Computed values

[r2SCAN] Ni4 Zn5 (I4/mmm, no. 139): density = 8.668 g/cm³, mean distance to the nearest neighbour = 2.505 Å, lattice constant a = 7.716 Å, lattice constant c = 3.615 Å, mean distance from the Ni site to its 12 nearest neighbours = 2.553 Å
[MACE-MPA-0 (machine-learned potential)] Co3 Sc2 Zr1 (P4/mmm, no. 123): shear modulus (Hill average) = 55.31 GPa, Young's modulus (Hill average) = 143.8 GPa, elastic constant C11 = 218.0 GPa, elastic constant C12 = 76.22 GPa, elastic constant C13 = 70.28 GPa, elastic constant C33 = 211.6 GPa